rh-In2O3
functional: r2SCAN meta-GGA
remark: doubtful: it includes the strain energy of another functional's geometry
total energy with respect to the Ia-3 structure: 20.49 meV atom⁻¹